Relaxed structures from a DFT study of Cu(hfac)(vtms) adsorbed on Al-terminated θ-CuAl2(001) precovered with 1.6 hfac per nm²

They can include metastable forms and reference structures, such as a clean host or a free molecule. Learned potentials proposed many of the starting structures, and made any amorphous part.

A slab (Al80C25Cu31F24H16O8Si), relaxed in rev-vdW-DF2 with the first 60 atoms held:
185
Lattice="13.5152 0 0 0 13.5152 0 0 0 30" pbc="T T F"
Al 2.275 0.068 6
Al 5.474 0.428 6
Al 13.447 2.275 6
Al 3.131 2.635 6
Al 7.681 2.771 6
Al 10.88 3.131 6
Al 5.338 4.978 6
Al 8.537 5.338 6
Al 13.087 5.474 6
Al 2.771 5.834 6
Al 10.744 7.681 6
Al 0.428 8.041 6
Al 4.978 8.177 6
Al 8.177 8.537 6
Al 2.635 10.384 6
Al 5.834 10.744 6
Al 10.384 10.88 6
Al 0.068 11.24 6
Al 8.041 13.087 6
Al 11.24 13.447 6
Cu 0 0 7.218
Cu 9.461 1.352 7.218
Cu 5.406 2.703 7.218
Cu 1.352 4.055 7.218
Cu 10.812 5.406 7.218
Cu 6.758 6.758 7.218
Cu 2.703 8.109 7.218
Cu 12.164 9.461 7.218
Cu 8.109 10.812 7.218
Cu 4.055 12.164 7.218
Al 3.987 0.924 8.435
Al 7.186 1.284 8.435
Al 11.736 1.419 8.435
Al 1.419 1.779 8.435
Al 9.393 3.627 8.435
Al 12.591 3.987 8.435
Al 3.627 4.122 8.435
Al 6.826 4.482 8.435
Al 1.284 6.33 8.435
Al 4.482 6.69 8.435
Al 9.033 6.826 8.435
Al 12.232 7.186 8.435
Al 6.69 9.033 8.435
Al 9.889 9.393 8.435
Al 0.924 9.529 8.435
Al 4.122 9.889 8.435
Al 12.096 11.736 8.435
Al 1.779 12.096 8.435
Al 6.33 12.232 8.435
Al 9.529 12.591 8.435
Cu 0 0 9.653
Cu 9.461 1.352 9.653
Cu 5.406 2.703 9.653
Cu 1.352 4.055 9.653
Cu 10.812 5.406 9.653
Cu 6.758 6.758 9.653
Cu 2.703 8.109 9.653
Cu 12.164 9.461 9.653
Cu 8.109 10.812 9.653
Cu 4.055 12.164 9.653
Al 10.398 10.925 10.745
Al 2.276 0.063 10.795
Al 5.493 0.425 10.794
Al 13.416 2.298 10.767
Al 3.144 2.622 10.849
Al 10.878 3.118 10.846
Al 5.312 5.008 10.826
Al 8.508 5.24 10.786
Al 13.106 5.465 10.842
Al 2.81 5.83 10.813
Al 10.647 7.743 10.773
Al 0.427 8.035 10.782
Al 4.976 8.178 10.85
Al 2.63 10.393 10.816
Al 8.015 13.101 10.847
Al 7.66 2.671 10.947
Al 0.1 11.239 10.914
Al 11.257 13.463 10.853
Al 8.066 8.6 10.952
Al 5.829 10.739 10.967
Cu 9.46 1.326 12.108
Cu 1.428 4.068 12.062
Cu 2.663 8.068 12.059
Cu 12.21 9.48 12.135
Cu 8.103 10.867 12.103
Cu 4.061 12.168 12.139
Cu 5.394 2.787 12.188
Cu 10.787 5.392 12.17
Cu 6.767 6.766 12.161
Cu 13.498 13.51 12.158
Al 12.295 7.146 12.902
Al 6.969 4.484 13.038
Al 9.094 6.987 12.99
Al 4.025 0.987 13.089
Al 11.837 1.608 13.121
Al 9.714 12.579 13.078
Al 1.299 1.894 13.153
Al 1.4 6.285 13.171
Al 10.029 9.822 13.231
Al 9.84 3.506 13.341
Al 4.554 6.979 13.322
Al 3.803 9.914 13.257
Al 6.321 12.289 13.317
Al 7.15 1.3 13.423
Al 3.563 4.115 13.376
Al 12.842 4.21 13.364
Al 0.835 9.059 13.445
Al 12.3 11.659 13.384
Al 1.994 12.806 13.415
Al 6.577 9.206 13.544
O 9.335 8.41 14.24
O 2.111 10.204 14.198
O 8.274 3.774 14.263
O 10.785 2.525 14.663
O 6.369 10.976 14.733
O 1.104 5.975 14.904
C 1.635 11.416 14.871
C 7.765 2.597 15.016
C 8.065 8.746 14.985
O 0.01 8.941 15.142
O 3.141 3.923 15.174
C 0.172 4.944 15.21
C 0.152 11.314 15.241
Cu 3.547 5.941 15.295
F 8.094 6.36 15.295
F 5.991 4.157 15.384
F 11.919 6.554 15.504
C 10.113 1.874 15.662
H 2.594 8.189 15.678
C 13.181 10.064 15.666
C 7.259 10.93 15.743
C 8.781 1.884 15.821
C 2.087 3.371 15.838
C 8.19 9.957 15.849
H 13.338 12.168 15.841
F 12.04 0.528 15.915
C 0.791 3.779 15.866
C 7.877 7.567 15.931
F 3.769 11.6 15.916
C 6.786 3.207 16.005
C 12.614 5.539 16.118
F 3.367 1.389 16.211
C 2.431 11.506 16.17
C 3.355 7.719 16.309
F 6.612 7.533 16.419
H 4.29 8.279 16.405
F 6.557 13.111 16.407
H 0.126 3.175 16.487
F 11.689 4.62 16.49
F 11.175 9.073 16.495
C 11.033 1.164 16.616
F 5.971 2.296 16.558
H 8.376 1.313 16.658
H 8.871 9.965 16.701
C 2.541 2.296 16.8
C 12.157 9.949 16.798
C 7.027 11.921 16.866
F 2.067 12.58 16.897
F 7.409 3.869 17.01
F 8.713 7.552 16.997
F 2.273 10.414 16.971
F 11.576 11.139 17.08
H 1.962 6.399 17.159
C 3.007 6.732 17.216
F 13.115 6.082 17.26
F 10.407 0.239 17.36
F 1.51 1.622 17.354
F 11.665 2.013 17.464
F 8.15 12.165 17.573
F 6.098 11.438 17.727
F 3.255 2.847 17.823
F 12.774 9.509 17.917
H 6.15 5.74 18.186
H 5.112 4.315 18.442
C 5.359 5.316 18.818
Si 3.861 6.434 18.883
H 5.15 8.578 18.856
C 4.384 8.13 19.508
H 3.531 8.824 19.549
H 2.207 4.712 19.593
H 5.772 5.2 19.833
C 2.529 5.691 19.979
H 1.643 6.342 20.03
H 4.813 8.056 20.52
H 2.899 5.543 21.004

A slab (Al80C25Cu31F24H16O8Si), relaxed in rev-vdW-DF2 with the first 60 atoms held:
185
Lattice="13.5152 0 0 0 13.5152 0 0 0 35" pbc="T T F"
Al 2.275 0.068 6
Al 5.474 0.428 6
Al 13.447 2.275 6
Al 3.131 2.635 6
Al 7.681 2.771 6
Al 10.88 3.131 6
Al 5.338 4.978 6
Al 8.537 5.338 6
Al 13.087 5.474 6
Al 2.771 5.834 6
Al 10.744 7.681 6
Al 0.428 8.041 6
Al 4.978 8.177 6
Al 8.177 8.537 6
Al 2.635 10.384 6
Al 5.834 10.744 6
Al 10.384 10.88 6
Al 0.068 11.24 6
Al 8.041 13.087 6
Al 11.24 13.447 6
Cu 0 0 7.218
Cu 9.461 1.352 7.218
Cu 5.406 2.703 7.218
Cu 1.352 4.055 7.218
Cu 10.812 5.406 7.218
Cu 6.758 6.758 7.218
Cu 2.703 8.109 7.218
Cu 12.164 9.461 7.218
Cu 8.109 10.812 7.218
Cu 4.055 12.164 7.218
Al 3.987 0.924 8.435
Al 7.186 1.284 8.435
Al 11.736 1.419 8.435
Al 1.419 1.779 8.435
Al 9.393 3.627 8.435
Al 12.591 3.987 8.435
Al 3.627 4.122 8.435
Al 6.826 4.482 8.435
Al 1.284 6.33 8.435
Al 4.482 6.69 8.435
Al 9.033 6.826 8.435
Al 12.232 7.186 8.435
Al 6.69 9.033 8.435
Al 9.889 9.393 8.435
Al 0.924 9.529 8.435
Al 4.122 9.889 8.435
Al 12.096 11.736 8.435
Al 1.779 12.096 8.435
Al 6.33 12.232 8.435
Al 9.529 12.591 8.435
Cu 0 0 9.653
Cu 9.461 1.352 9.653
Cu 5.406 2.703 9.653
Cu 1.352 4.055 9.653
Cu 10.812 5.406 9.653
Cu 6.758 6.758 9.653
Cu 2.703 8.109 9.653
Cu 12.164 9.461 9.653
Cu 8.109 10.812 9.653
Cu 4.055 12.164 9.653
Al 8 13.129 10.75
Al 5.458 0.434 10.805
Al 3.104 2.669 10.833
Al 7.663 2.81 10.77
Al 10.912 3.127 10.8
Al 5.272 5.005 10.797
Al 8.529 5.337 10.845
Al 0.41 8.014 10.846
Al 4.968 8.196 10.785
Al 8.257 8.501 10.809
Al 2.575 10.413 10.766
Al 5.828 10.756 10.849
Al 10.441 11.006 10.804
Al 0.028 11.26 10.85
Al 2.261 0.068 10.88
Al 13.469 2.256 10.871
Al 13.098 5.441 10.879
Al 2.739 5.832 10.935
Al 10.811 7.64 10.921
Al 11.277 0.081 11.019
Cu 0 13.485 12.031
Cu 9.467 1.462 12.146
Cu 5.331 2.671 12.069
Cu 10.819 5.387 12.106
Cu 6.727 6.775 12.142
Cu 2.669 8.106 12.124
Cu 12.157 9.456 12.14
Cu 1.371 4.036 12.178
Cu 8.155 10.853 12.175
Cu 4.054 12.179 12.167
Al 6.593 9.147 13.017
Al 9.86 9.281 12.989
Al 3.903 0.911 13.074
Al 9.139 3.733 13.142
Al 12.437 3.762 13.071
Al 1.004 9.692 13.057
Al 4.003 9.973 13.14
Al 6.425 12.518 13.059
Al 9.439 12.74 13.097
Al 7.249 1.575 13.229
Al 6.368 4.538 13.242
Al 1.173 6.357 13.187
Al 1.387 1.735 13.285
Al 8.865 6.52 13.301
Al 12.201 7.189 13.404
Al 4.607 7.312 13.376
Al 12.399 11.576 13.395
Al 1.755 12.293 13.481
Al 3.51 3.587 13.594
Al 12.229 1.271 13.917
O 10.806 12.263 14.19
O 4.814 4.754 14.331
O 9.608 7.902 14.302
O 9.02 5.157 14.601
O 0.436 1.136 14.77
C 4.384 6.009 14.96
C 10.861 7.53 15.027
C 11.642 13.186 15.054
C 0.749 13.26 15.112
O 2.585 3.579 15.174
C 12.974 12.44 15.176
F 10.96 9.888 15.374
C 2.993 5.92 15.509
C 9.908 5.268 15.642
C 2.298 4.758 15.693
F 6.634 6.299 15.739
F 9.916 2.926 15.81
C 10.741 6.299 15.838
F 13.498 4.198 15.917
H 2.638 6.815 16.02
C 11.142 8.677 15.986
H 12.995 11.715 16.004
F 9.553 0.18 16.082
C 5.325 6.277 16.136
F 2.677 0.469 16.308
C 10.858 13.349 16.337
F 12.416 8.634 16.444
C 1.517 13.278 16.416
C 9.829 4.083 16.56
C 1.054 4.733 16.574
H 11.41 6.238 16.699
F 5.052 7.484 16.69
F 1.858 12.001 16.77
F 0.683 5.973 16.987
F 11.4 0.803 17.105
F 5.243 5.345 17.111
F 10.326 8.698 17.069
F 10.8 12.22 17.095
F 8.635 4.021 17.195
F 0.831 0.289 17.458
F 10.801 4.051 17.48
F 1.265 3.976 17.665
H 12.608 6.709 18.99
H 10.857 7.06 19.04
H 13.278 9.713 19.483
H 11.537 10.06 19.496
C 11.734 6.795 19.653
H 11.547 5.806 20.098
C 12.387 9.76 20.13
H 1.591 8.506 20.876
H 12.548 10.565 20.866
Si 12.015 8.116 20.97
H 9.614 8.513 21.493
C 1.319 7.885 21.737
C 13.495 7.579 22.016
C 10.509 8.243 22.075
H 2.142 7.302 22.164
H 10.304 7.282 22.575
H 13.32 6.751 22.719
H 10.652 9.002 22.859
Cu 0.607 9.111 23.114
F 3.164 12.934 23.312
O 1.916 10.466 23.558
O 12.736 9.779 24.281
C 1.666 11.416 24.357
C 2.846 12.401 24.514
C 12.883 10.825 24.983
F 10.534 11.195 25.045
F 3.938 11.757 24.983
C 0.487 11.66 25.072
F 2.573 13.422 25.357
H 0.44 12.528 25.722
C 11.636 11.162 25.828
F 11.733 12.355 26.456
F 11.444 10.213 26.773

A slab (Al80C25Cu31F24H16O8Si), relaxed in rev-vdW-DF2 with the first 60 atoms held:
185
Lattice="13.5152 0 0 0 13.5152 0 0 0 35" pbc="T T F"
Al 2.275 0.068 6
Al 5.474 0.428 6
Al 13.447 2.275 6
Al 3.131 2.635 6
Al 7.681 2.771 6
Al 10.88 3.131 6
Al 5.338 4.978 6
Al 8.537 5.338 6
Al 13.087 5.474 6
Al 2.771 5.834 6
Al 10.744 7.681 6
Al 0.428 8.041 6
Al 4.978 8.177 6
Al 8.177 8.537 6
Al 2.635 10.384 6
Al 5.834 10.744 6
Al 10.384 10.88 6
Al 0.068 11.24 6
Al 8.041 13.087 6
Al 11.24 13.447 6
Cu 0 0 7.218
Cu 9.461 1.352 7.218
Cu 5.406 2.703 7.218
Cu 1.352 4.055 7.218
Cu 10.812 5.406 7.218
Cu 6.758 6.758 7.218
Cu 2.703 8.109 7.218
Cu 12.164 9.461 7.218
Cu 8.109 10.812 7.218
Cu 4.055 12.164 7.218
Al 3.987 0.924 8.435
Al 7.186 1.284 8.435
Al 11.736 1.419 8.435
Al 1.419 1.779 8.435
Al 9.393 3.627 8.435
Al 12.591 3.987 8.435
Al 3.627 4.122 8.435
Al 6.826 4.482 8.435
Al 1.284 6.33 8.435
Al 4.482 6.69 8.435
Al 9.033 6.826 8.435
Al 12.232 7.186 8.435
Al 6.69 9.033 8.435
Al 9.889 9.393 8.435
Al 0.924 9.529 8.435
Al 4.122 9.889 8.435
Al 12.096 11.736 8.435
Al 1.779 12.096 8.435
Al 6.33 12.232 8.435
Al 9.529 12.591 8.435
Cu 0 0 9.653
Cu 9.461 1.352 9.653
Cu 5.406 2.703 9.653
Cu 1.352 4.055 9.653
Cu 10.812 5.406 9.653
Cu 6.758 6.758 9.653
Cu 2.703 8.109 9.653
Cu 12.164 9.461 9.653
Cu 8.109 10.812 9.653
Cu 4.055 12.164 9.653
Al 5.457 0.436 10.812
Al 3.1 2.666 10.829
Al 7.663 2.811 10.766
Al 10.899 3.133 10.816
Al 5.275 5.004 10.799
Al 8.529 5.34 10.849
Al 4.965 8.194 10.79
Al 8.257 8.504 10.809
Al 2.578 10.413 10.769
Al 10.442 11.006 10.805
Al 0.031 11.264 10.848
Al 7.997 13.131 10.752
Al 2.256 0.067 10.878
Al 13.455 2.262 10.862
Al 13.097 5.452 10.874
Al 2.742 5.836 10.932
Al 10.808 7.645 10.919
Al 0.41 8.023 10.851
Al 5.824 10.756 10.85
Al 11.271 0.085 11.017
Cu 13.509 13.494 12.029
Cu 9.46 1.464 12.148
Cu 5.327 2.676 12.071
Cu 10.814 5.391 12.106
Cu 6.725 6.783 12.142
Cu 2.667 8.112 12.127
Cu 12.157 9.464 12.139
Cu 1.371 4.044 12.174
Cu 8.152 10.854 12.174
Cu 4.051 12.185 12.168
Al 6.591 9.152 13.019
Al 9.861 9.287 12.992
Al 3.886 0.923 13.067
Al 9.116 3.734 13.148
Al 12.448 3.775 13.073
Al 1.003 9.705 13.061
Al 6.421 12.514 13.066
Al 9.439 12.739 13.093
Al 7.238 1.569 13.231
Al 6.369 4.542 13.245
Al 1.172 6.361 13.187
Al 3.994 9.984 13.153
Al 1.374 1.753 13.287
Al 8.859 6.524 13.309
Al 12.2 7.188 13.391
Al 4.606 7.328 13.389
Al 12.4 11.588 13.396
Al 1.754 12.308 13.483
Al 3.51 3.605 13.588
Al 12.218 1.282 13.91
O 10.803 12.27 14.189
O 4.814 4.765 14.332
O 9.61 7.907 14.304
O 9.022 5.165 14.613
O 0.427 1.15 14.769
C 4.382 6.017 14.967
C 10.869 7.535 15.018
C 11.636 13.197 15.051
C 0.743 13.275 15.108
O 2.588 3.581 15.167
C 12.969 12.454 15.178
F 10.945 9.892 15.371
C 2.993 5.921 15.519
C 9.921 5.276 15.644
C 2.3 4.757 15.697
F 6.634 6.302 15.744
F 9.944 2.934 15.816
C 10.757 6.306 15.83
F 13.503 4.186 15.922
H 2.636 6.813 16.037
C 11.171 8.681 15.971
H 12.992 11.731 16.007
F 9.546 0.199 16.076
C 5.325 6.282 16.142
F 2.676 0.497 16.291
C 10.849 13.363 16.331
F 12.466 8.657 16.37
C 1.523 13.296 16.406
C 9.854 4.09 16.562
C 1.06 4.718 16.583
H 11.439 6.244 16.681
F 5.056 7.49 16.698
F 1.873 12.021 16.751
F 0.684 5.949 17.013
F 11.395 0.814 17.102
F 5.243 5.351 17.118
F 10.407 8.684 17.09
F 10.785 12.234 17.088
F 8.666 4.021 17.209
F 0.84 0.304 17.453
F 10.835 4.068 17.476
F 1.277 3.946 17.663
F 5.199 0.694 18.809
F 5.29 12.027 18.823
F 3.397 13.041 19.218
C 4.727 13.101 19.427
H 6.361 11.487 20.844
C 5.027 13.166 20.941
O 4.412 0.589 21.529
C 5.911 12.23 21.495
F 7.712 10.358 22.396
C 6.23 12.214 22.857
Cu 4.601 0.937 23.425
H 4 3.376 23.374
C 7.199 11.132 23.38
H 2.498 2.365 23.726
H 7.203 2.596 23.731
O 5.815 12.987 23.773
C 3.559 2.541 23.928
H 6.35 4.152 23.879
F 8.234 11.704 24.037
F 6.559 10.316 24.251
C 6.876 3.368 24.445
H 7.78 3.827 24.872
C 4.195 2.002 25.054
H 3.578 1.354 25.695
Si 5.804 2.645 25.808
H 6.926 0.425 25.965
H 4.827 4.82 26.553
C 6.675 1.229 26.673
C 5.352 3.988 27.046
H 7.607 1.573 27.147
H 6.04 0.797 27.461
H 6.255 4.395 27.526
H 4.697 3.6 27.84

A slab (Al80C15Cu30F18H3O6), relaxed in rev-vdW-DF2 with the first 60 atoms held:
152
Lattice="13.5152 0 0 0 13.5152 0 0 0 30" pbc="T T F"
Al 2.275 0.068 6
Al 5.474 0.428 6
Al 13.447 2.275 6
Al 3.131 2.635 6
Al 7.681 2.771 6
Al 10.88 3.131 6
Al 5.338 4.978 6
Al 8.537 5.338 6
Al 13.087 5.474 6
Al 2.771 5.834 6
Al 10.744 7.681 6
Al 0.428 8.041 6
Al 4.978 8.177 6
Al 8.177 8.537 6
Al 2.635 10.384 6
Al 5.834 10.744 6
Al 10.384 10.88 6
Al 0.068 11.24 6
Al 8.041 13.087 6
Al 11.24 13.447 6
Cu 0 0 7.218
Cu 9.461 1.352 7.218
Cu 5.406 2.703 7.218
Cu 1.352 4.055 7.218
Cu 10.812 5.406 7.218
Cu 6.758 6.758 7.218
Cu 2.703 8.109 7.218
Cu 12.164 9.461 7.218
Cu 8.109 10.812 7.218
Cu 4.055 12.164 7.218
Al 3.987 0.924 8.435
Al 7.186 1.284 8.435
Al 11.736 1.419 8.435
Al 1.419 1.779 8.435
Al 9.393 3.627 8.435
Al 12.591 3.987 8.435
Al 3.627 4.122 8.435
Al 6.826 4.482 8.435
Al 1.284 6.33 8.435
Al 4.482 6.69 8.435
Al 9.033 6.826 8.435
Al 12.232 7.186 8.435
Al 6.69 9.033 8.435
Al 9.889 9.393 8.435
Al 0.924 9.529 8.435
Al 4.122 9.889 8.435
Al 12.096 11.736 8.435
Al 1.779 12.096 8.435
Al 6.33 12.232 8.435
Al 9.529 12.591 8.435
Cu 0 0 9.653
Cu 9.461 1.352 9.653
Cu 5.406 2.703 9.653
Cu 1.352 4.055 9.653
Cu 10.812 5.406 9.653
Cu 6.758 6.758 9.653
Cu 2.703 8.109 9.653
Cu 12.164 9.461 9.653
Cu 8.109 10.812 9.653
Cu 4.055 12.164 9.653
Al 2.806 5.847 10.746
Al 2.28 0.056 10.786
Al 5.497 0.418 10.781
Al 13.413 2.28 10.776
Al 5.324 5.011 10.76
Al 8.507 5.248 10.785
Al 13.106 5.521 10.759
Al 10.668 7.735 10.802
Al 0.439 8.092 10.841
Al 4.99 8.22 10.789
Al 2.618 10.402 10.825
Al 10.405 10.915 10.754
Al 8.01 13.094 10.849
Al 11.247 13.447 10.837
Al 3.155 2.604 10.852
Al 7.664 2.682 10.941
Al 10.859 3.112 10.864
Al 8.097 8.599 10.941
Al 0.087 11.24 10.924
Al 5.847 10.758 10.956
Cu 9.422 1.31 12.116
Cu 5.403 2.76 12.145
Cu 1.45 4.048 12.098
Cu 6.779 6.791 12.137
Cu 2.67 8.08 12.054
Cu 8.112 10.857 12.103
Cu 4.067 12.128 12.136
Cu 13.488 0.005 12.17
Cu 10.746 5.387 12.169
Cu 12.229 9.434 12.173
Al 12.707 3.964 12.993
Al 3.75 4.521 13.004
Al 6.915 4.507 13.012
Al 9.078 6.975 13.005
Al 12.305 7.062 13.002
Al 4.113 0.925 13.132
Al 1.477 1.828 13.076
Al 1.318 6.261 13.087
Al 9.713 12.561 13.078
Al 11.714 1.475 13.204
Al 10.027 9.784 13.231
Al 9.731 3.495 13.345
Al 4.591 7.12 13.285
Al 3.773 9.903 13.295
Al 6.323 12.288 13.305
Al 7.123 1.313 13.425
Al 12.283 11.649 13.376
Al 1.992 12.727 13.36
Al 6.59 9.214 13.54
Al 0.849 8.953 13.564
O 8.161 3.809 14.283
O 9.323 8.386 14.264
O 2.113 10.143 14.285
O 10.645 2.567 14.702
O 6.374 10.98 14.723
C 1.631 11.399 14.871
C 7.637 2.636 15.037
C 8.046 8.742 14.989
O 13.48 8.936 15.223
F 5.792 4.153 15.275
F 8.017 6.359 15.315
C 0.158 11.314 15.266
C 9.979 1.997 15.749
C 13.147 10.088 15.699
C 7.276 10.942 15.725
C 8.19 9.957 15.841
H 13.34 12.192 15.83
C 8.647 1.999 15.914
C 6.536 3.192 15.937
C 7.805 7.574 15.938
F 3.784 11.626 15.867
F 11.812 0.54 16.074
C 2.447 11.627 16.14
F 5.677 2.234 16.34
F 6.589 13.14 16.344
F 6.531 7.569 16.391
F 11.21 9.018 16.59
C 10.934 1.384 16.733
H 8.879 9.966 16.687
F 2.146 12.829 16.693
H 8.253 1.49 16.794
C 12.076 10.034 16.792
C 7.093 11.972 16.822
F 11.362 11.184 16.861
F 8.617 7.552 17.024
F 6.996 3.813 17.05
F 2.251 10.681 17.092
F 11.709 2.321 17.33
F 8.254 12.251 17.454
F 10.332 0.665 17.691
F 6.217 11.521 17.751
F 12.665 9.843 17.994
